According to ωB97M-V//ωB97X-D3(BJ), gaseous C2HF3 (name: trifluoroethylene) has a carbon 2p content of the orbital vacated by vertical electron removal of 62 %, a fluorine 2p content of the orbital vacated by vertical electron removal of 32 %, a hole-orbital weight outside the occupied free-atom shells (vertical ionization) of 7 % and a r_rms of the orbital vacated on vertical ionisation of 1.4 angstrom.
According to ωB97M-V//ωB97X-D3(BJ), gaseous InMe3(OH2) (name: aquatrimethylindium) has a carbon 2p content of the orbital vacated by vertical electron removal of 76 %, an indium 5p content of the orbital vacated by vertical electron removal of 10 %, a hydrogen 1s content of the orbital vacated by vertical electron removal of 5 %, a carbon 2s content of the orbital vacated by vertical electron removal of 4 % and a r_rms of the orbital vacated on vertical ionisation of 2.0 angstrom.
According to ωB97M-V//ωB97X-D3(BJ), gaseous InMe3(OMe2) (name: (dimethyl ether)trimethylindium) has a carbon 2p content of the orbital vacated by vertical electron removal of 76 %, an indium 5p content of the orbital vacated by vertical electron removal of 10 %, a hydrogen 1s content of the orbital vacated by vertical electron removal of 5 %, a carbon 2s content of the orbital vacated by vertical electron removal of 5 % and a r_rms of the orbital vacated on vertical ionisation of 2.0 angstrom.
At the ωB97M-V//ωB97X-D3(BJ) level, gaseous HfCl3(OPh) (name: trichloro(phenoxo)hafnium) shows a carbon 2p content of the orbital vacated by vertical electron removal of 81 %, an oxygen 2p content of the orbital vacated by vertical electron removal of 13 % and a r_rms of the orbital vacated on vertical ionisation of 2.0 angstrom.
At the ωB97M-V//ωB97X-D3(BJ) level, gaseous Zr(tBu)Cl3 (name: (tert-butyl)trichlorozirconium) shows a carbon 2p content of the orbital vacated by vertical electron removal of 52 %, a zirconium 4d content of the orbital vacated by vertical electron removal of 20 %, a hydrogen 1s content of the orbital vacated by vertical electron removal of 16 %, a chlorine 3p content of the orbital vacated by vertical electron removal of 4 % and a r_rms of the orbital vacated on vertical ionisation of 1.8 angstrom.
At the ωB97M-V//ωB97X-D3(BJ) level, gaseous AlMe2(OCH2CF3) (name: dimethyl(2,2,2-trifluoroethoxo)aluminium) shows a carbon 2p content of the orbital vacated by vertical electron removal of 68 %, an oxygen 2p content of the orbital vacated by vertical electron removal of 13 %, an aluminum 3p content of the orbital vacated by vertical electron removal of 6 %, a hydrogen 1s content of the orbital vacated by vertical electron removal of 6 %, a carbon 2s content of the orbital vacated by vertical electron removal of 4 % and a r_rms of the orbital vacated on vertical ionisation of 2.0 angstrom.
According to ωB97M-V//ωB97X-D3(BJ), gaseous AlH2Et (name: ethyldihydridoaluminium) has a carbon 2p content of the orbital vacated by vertical electron removal of 56 %, a hydrogen 1s content of the orbital vacated by vertical electron removal of 27 %, an aluminum 3p content of the orbital vacated by vertical electron removal of 12 % and a r_rms of the orbital vacated on vertical ionisation of 1.8 angstrom.
According to ωB97M-V//ωB97X-D3(BJ), gaseous Mo(vinyl)F5 (name: pentafluoro(vinyl)molybdenum) has a carbon 2p content of the orbital vacated by vertical electron removal of 89 %, a fluorine 2p content of the orbital vacated by vertical electron removal of 5 %, a hole-orbital weight outside the occupied free-atom shells (vertical ionization) of 5 % and a r_rms of the orbital vacated on vertical ionisation of 1.4 angstrom.
According to ωB97M-V//ωB97X-D3(BJ), gaseous 1,4-C6H4(NH2)2 (name: 1,4-diaminobenzene) has a carbon 2p content of the orbital vacated by vertical electron removal of 61 %, a nitrogen 2p content of the orbital vacated by vertical electron removal of 35 % and a r_rms of the orbital vacated on vertical ionisation of 2.3 angstrom.
According to ωB97M-V//ωB97X-D3(BJ), gaseous SnHEt3 (name: triethylhydridotin) has a carbon 2p content of the orbital vacated by vertical electron removal of 64 %, a tin 5p content of the orbital vacated by vertical electron removal of 18 %, a hydrogen 1s content of the orbital vacated by vertical electron removal of 13 % and a r_rms of the orbital vacated on vertical ionisation of 2.2 angstrom.
At the ωB97M-V//ωB97X-D3(BJ) level, gaseous BHEt2 (name: diethylborane) shows a carbon 2p content of the orbital vacated by vertical electron removal of 60 %, a hydrogen 1s content of the orbital vacated by vertical electron removal of 21 %, a boron 2p content of the orbital vacated by vertical electron removal of 16 % and a r_rms of the orbital vacated on vertical ionisation of 2.0 angstrom.
At the ωB97M-V//ωB97X-D3(BJ) level, gaseous PdCp(OH) (name: (cyclopentadienyl)(hydroxo)palladium) (remark: a ground state's spin is unsure) shows a carbon 2p content of the orbital vacated by vertical electron removal of 47 %, a palladium 4d content of the orbital vacated by vertical electron removal of 35 %, an oxygen 2p content of the orbital vacated by vertical electron removal of 12 %, a hole-orbital weight outside the occupied free-atom shells (vertical ionization) of 4 % and a r_rms of the orbital vacated on vertical ionisation of 1.9 angstrom.
According to ωB97M-V//ωB97X-D3(BJ), gaseous CI3 (name: triiodomethyl radical) has a carbon 2p content of the orbital vacated by vertical electron removal of 50 %, an iodine 5p content of the orbital vacated by vertical electron removal of 47 % and a r_rms of the orbital vacated on vertical ionisation of 2.0 angstrom.
At the ωB97M-V//ωB97X-D3(BJ) level, gaseous SiH2Me2 (name: dimethylsilane) shows a carbon 2p content of the orbital vacated by vertical electron removal of 68 %, a silicon 3p content of the orbital vacated by vertical electron removal of 18 %, a hydrogen 1s content of the orbital vacated by vertical electron removal of 8 % and a r_rms of the orbital vacated on vertical ionisation of 1.8 angstrom.
According to ωB97M-V//ωB97X-D3(BJ), gaseous LiMe (name: methyllithium) has a carbon 2p content of the orbital vacated by vertical electron removal of 83 %, a lithium 2s content of the orbital vacated by vertical electron removal of 7 %, a carbon 2s content of the orbital vacated by vertical electron removal of 5 % and a r_rms of the orbital vacated on vertical ionisation of 1.3 angstrom.
At the ωB97M-V//ωB97X-D3(BJ) level, gaseous ZrMeF3 (name: trifluoro(methyl)zirconium) shows a carbon 2p content of the orbital vacated by vertical electron removal of 69 %, a zirconium 4d content of the orbital vacated by vertical electron removal of 15 %, a hydrogen 1s content of the orbital vacated by vertical electron removal of 4 % and a r_rms of the orbital vacated on vertical ionisation of 1.4 angstrom.